First-principles data

* Sr2GeO4 [P21/m, No. 11]: HSE06 volume 15.9 Å³/atom
* Mg2Zn2S3Se [P3m1, No. 156]: MS1 calculated smallest direct gap 2.813 eV
* GaAl5SbAs5 [P3m1, No. 156], -3% biaxial strain parallel to (0001): r2SCAN volume 22.8 Å³/atom
* AgCoP [P4/nmm]: HSE06 density of states within about 0.2 eV of the Fermi level 0.310 states/eV per atom, spin polarisation near the Fermi level 59.30 %, largest spin moment on one atom 0.800 μB
* TiNbAu [P4/nmm, No. 129], uniaxially strained by +1.6% along [100]: MACE-MPA-0 (machine-learned potential) energy relative to the unstrained cell 1.552 meV/atom, uniaxial stress, positive in tension 1.777 GPa
* Nb4Co4Ga2BiSb [I-4, No. 82]: PBEsol (remark: doubtful) mean electron mass 0.29 m_e
* SnSi2Ge4C [Pm]: PET-MAD-S 1.6 (machine-learned potential) volume 20.2 Å³/atom
* Sb4SSeTe4 [Cm, No. 8]: r2SCAN+D3(BJ) hole mass (harmonic mean over directions) 0.312 m_e
* LaNbAl4 [F-43m, No. 216]: MACE-MPA-0 (machine-learned potential) energy of formation -0.26 eV/atom
* CsNdS2 [P63/mmc, No. 194], +1.5% biaxial strain parallel to (0001): PBEsol+SOC net moment 0.74 μB/atom
* Cs2LiTlCl6 [Fm-3m], +1.5% biaxial strain in the (001) plane: r2SCAN energy relative to the unstrained cell 1.306 meV/atom, mean in-plane stress, positive in tension 0.466 GPa
* BaNi2Si2 [C2/m, No. 12]: r2SCAN energy of formation -0.59 eV/atom
* Ta5Fe [P4/mmm]: HSE06 lowest optical phonon at the zone centre (negative if imaginary) 50.87 cm⁻¹
* YAuCuSi2 [I-4m2, No. 119]: PET-OMAD-S (machine-learned potential) volume 16.6 Å³/atom
* InGa3P2Sb2 [P3m1], on the lattice of InAl3P2Sb2: WC density of states within about 0.2 eV of the Fermi level 0.046 states/eV per atom
* TiAgAl3 [P3m1, No. 156], fixed TiCuAl3 cell: r2SCAN+rVV10+SOC calculated band gap 0.00 eV
* CdSn3Te4 [P4/mmm]: HSE06 elastic constant C33 113.6 GPa, elastic constant C44 14.63 GPa, Poisson's ratio (Hill average) 0.266, longitudinal speed of sound in a polycrystal 3.478 km/s, transverse speed of sound in a polycrystal 1.965 km/s, elastic Debye temperature 207.0 K
* Ba2In2O5 [P21/c, No. 14]: MACE-MPA-0+D3(BJ) (machine-learned potential) shear modulus (Hill average) 7.94 GPa, Young's modulus (Hill average) 22.33 GPa, Poisson's ratio (Hill average) 0.406, longitudinal speed of sound in a polycrystal 3.277 km/s, transverse speed of sound in a polycrystal 1.303 km/s, elastic Debye temperature 154.4 K
* Y3RhAl3Sn2 [P-62m]: MS-B86bl energy of formation -0.82 eV/atom
* Ta5Au [Cmmm, No. 65]: HSE06 lowest optical phonon at the zone centre (negative if imaginary) 77.77 cm⁻¹
* Sc2Se3 [P-3m1, No. 164]: LDA hole mass (harmonic mean over directions) 0.637 m_e
* Al3NPAs [Imm2], -1% biaxial strain in the (001) plane: PET-OMat-S (machine-learned potential) energy relative to the unstrained cell 1.736 meV/atom, mean in-plane stress, positive in tension -1.472 GPa
* MgHg2Zn3S6 [Cm, No. 8]: r2SCAN lattice constant a 20.62 Å, lattice constant b 3.938 Å, lattice constant c 6.512 Å, density 5.111 g/cm³, mean distance to the nearest neighbour 2.378 Å, β of the conventional cell 90.05 °
* AlAsO4 [F-43m]: HSE06 mean electron mass 0.50 m_e